r2SCAN+rVV10 run on C19H13NO (P-1) finished: magnitude of the N quadrupole coupling constant = 4.19 MHz, highest N NQR frequency = 3.17 MHz